Simulation summary

According to r²SCAN, an O atom (bonded to 2 In and 1 Ga; to 1 In and 1 Ga without the defect; 2.91 Å from the defect) at an O vacancy holding two H (charge +2; as one H on metal and a hydroxyl; the missing O was bonded to 2 In, 1 Ga and 1 Zn; nearest metals Ga at 1.9 Å, Zn at 2.1 Å, In at 2.3 Å, In at 2.5 Å and Zn at 3.3 Å) in amorphous InGaZnO4 quenched at 3 K/ps (remark: such values missed their lab check; a learned potential made the glass) has a ¹⁷O NMR quadrupolar coupling parameter C_Q of 4.91 MHz and an electric field gradient asymmetry parameter of 0.70.